[rev-vdW-DF2] α-cristobalite SiO2(101) surface with 4.9 single silanol groups per nm², band of the bend of OH bonded to Si (mixed with the Si-O stretch of OH bonded to Si; motion of the slab's own bonds; 2 modes per cell) at the reacting site before the step O-HfBr3* + H → O-HfBr2* + HBr (earlier: HfBr4 binds at O-H and loses Br as HBr), supercell cross-section 1.6 nm² (remark: not checked against measurements; less sure, as it couples to atoms that were held): IIR per cell (E ⊥ surface) = 76 km/mol
[PBEsol] β-phase Si3N4 (0001) surface with areal densities of 6.0 NH2/nm² and 6.0 NH/nm², band of the antisymmetric N-H stretch of NH2 bonded to Hf (3 modes per cell) at the reacting site after the step N-HfCl(NH2)2* + NH3 → N-Hf(NH2)3* + HCl (earlier: HfCl4 binds at N-H and loses Cl as HCl, then NH3 replaces the grafted group's Cl with NH2, releasing HCl (twice)), supercell cross-section 1.5 nm² (remark: not checked against measurements; the product may have lower forms; rough, from few k-points): integrated IR absorption intensity per cell, summed over both in-plane polarisations = 2.3 km/mol